r2SCAN+rVV10 run on rhombohedral C2F6HgO6S2 [R-3, No. 148], (0001) slab finished: semilocal electron affinity = 3.72 eV, semilocal ionisation energy = 7.70 eV
r2SCAN run on rhombohedral Al3MoTm2 [R-3m, No. 166] finished: density = 7.33 g/cm³, energy above competing phases = 5 meV/atom, states at Fermi level = 0.61 per eV per atom